MACE-MPA-0 (machine-learned potential) run on hafnium tungsten oxide HfWO4 (Pc, #7) finished: frequency of the lowest Γ-point optical mode (negative values denote imaginary frequencies) = 84.07 cm⁻¹